Calculated properties

When SrLaAsSe [R3m] (at 300 kelvin) is calculated with r²SCAN+rVV10, the cubic forces at classical thermal displacements percent of harmonic is 17, the four phonon percent of heat carrying phonons scattering is 14 and the tunnelling percent of conductivity is 1.